Computed values

Compound & Symmetry & System & Method & Remark & Result \\
\hline
Ti2WMoC4 & P2/m & - & r2SCAN & - & mean atomic volume 10.2 Å³ per atom \\
Li2ThSnSe4 & P2/m & -3% biaxial strain in the (001) plane & r2SCAN & doubtful & static k value 38.6 \\
LaBiFe2O6 & R32 & - & HSE06 & - & formation enthalpy -1.99 eV/atom \\
AgScGeS$_4$ & I$\bar{4}$ & - & HSE06+BSE & - & ground-state direct-exciton binding energy 0.389 eV \\
In$_5$N$_4$P & R3m & pressurized to 20 GPa & HSE06 & - & N(E) within ~0.2 eV of E$_F$ 0.056 states/eV per atom \\
Mo3ZrSe8 & P-3m1 & on the lattice of Hf3ZrSe8 & rVV10 & - & net magnetic moment μ 0.02 μB per atom \\
B2 InLa & - & - & PET-OMAD-S (machine-learned potential) & without LO-TO splitting & ω$_{max}$(Γ) 101 cm⁻¹ \\
Ti$_2$TaAl$_5$ & Pmmm & - & PBEsol & - & mean atomic volume 15.7 Å³ per atom \\